First-principles data

Within HISS, Ni3Cu3Pt4Ir4 (P1, #1) (remark: doubtful: it includes the strain energy of another functional's geometry) is found to have a mixing energy relative to Ir2Pt2Cu3 and Ir2Pt2Ni3 in the C2/m structure of 181.1 meV atom⁻¹.